When PuGe (space group No. 62) is calculated with DFT (PBEsol), the near-Fermi-level density of states (DOS, window half-width ≈ 0.2 eV) is 2.939 states/eV per atom, the spin polarization near EF is 86.97 % and the maximum local spin moment is 5.019 μ_B.